First-principles data

Within r2SCAN, orthorhombic AsBiO4Y4 (#65) is found to have an average distance from As to its 20 nearest neighbors of 3.671 Å.